DFT results

HfTiMoSi6 [P2] was studied in r²SCAN, where its DOS near EF (about ±0.4 eV) equals 0.270 states/eV per atom.

Within DFT-LDA, an InCuPd4(010) slab [C2/m] (film thickness 7.6 Å) is found to have a work function φ of 4.96 eV.

Within DFT-LDA, Y6Cu4AgAu [I4/mmm] (remark: doubtful: it includes the strain energy of another functional's geometry) is found to have an enthalpy of formation of -0.35 eV atom⁻¹.

Within r²SCAN, Al3PSb2 [Pm] is found to have an a-axis length of 7.275 Å, a length of lattice vector b of 4.201 Å and a unit-cell edge length c of 10.26 Å.

Within HISS, a Cu2RhMg3(110) slab [P4/mmm] (film thickness 4.4 Å) is found to have a calculated Eg of 0.00 eV.

MoZrTi2Se8 [C2/m] was studied in PBEsol+DMFT, where its largest paramagnetic-state d-shell local moment at long times equals 1.186 μB and its maximum instantaneous local moment of a d shell equals 2.102 μB.

a RhAsP(110) slab [P21/c] (film thickness 8.0 Å) was studied in DFT-LDA (remark: doubtful: it includes the strain energy of another functional's geometry), where its E_surf equals 1.89 J/m2.

A neutral As-on-N antisite in Ca2La4As3N2 [I4/mmm] (33-atom cell, from the pure elements) was studied in r²SCAN, where its defect formation enthalpy ΔHf equals 2.66 eV.

Within CAM-B3LYP, a neutral vacancy on the O sublattice (V_O) in Cd2Rb2OSe2 [C2/m] (supercell size: 28 atoms) is found to have a calculated width of the largest electronic gap close to EF of 4.873 eV and a calculated E_LUMO − E_HOMO of 4.873 eV.

P incorporated on the N sublattice (P_N) in Ni2PdFeN [P4/mmm] (1 out of 6) was studied in r²SCAN (remark: doubtful: it includes the strain energy of another functional's geometry), where its substitution energy E_sub equals 1.23 eV.

Within r²SCAN, Rb2MnCu2Te4 [C2/m] is found to have an enthalpy of formation of -0.63 eV atom⁻¹.

Within r²SCAN, a (100) film of Rb3NiO2 (about 9 Å thick, with Na for the outermost Rb) is found to have a largest on-site spin moment of 1.086 μB.

Within DFT-LDA, a Cs3H2F(100) slab [I4/mmm] (film thickness 6.5 Å) is found to have a calculated minimum direct energy gap of 1.728 eV.

an Al4CuNiRu2(100) slab [I4mm] (film thickness 4.0 Å) was studied in GGA-PBEsol, where its calculated Eg equals 0.00 eV.

Fe incorporated on the vanadium sublattice (Fe_V) (8-fold site) in Ag2V3 [I4/mmm] (1 out of 15) was studied in HISS, where its DOS near EF (about ±0.4 eV) equals 0.530 states/eV per atom.

Within TASK, the (100) surface of Ga2Al3P5 [C2] (17.3 Å film) is found to have a calculated minimum direct energy gap of 1.766 eV.